Simulation summary

| Crystal | Space group | Theory | Lowest zone-center optical phonon frequency (negative if imaginary) [cm-1] |
|---|---|---|---|
| FeCo2PdNi4 | P-4m2 | SevenNet-l3i5 (machine-learned potential) | 121.3 |
| MgSc2Sn2 | P4/mbm | SevenNet-l3i5 (machine-learned potential) | 75.22 |
| HfSn3S8 | #156 | PET-OMat-S+D3(BJ) (machine-learned potential) | 13.33 |
| LaHg2Al | #225 | PET-MAD-S 1.6 (machine-learned potential) | 80.33 |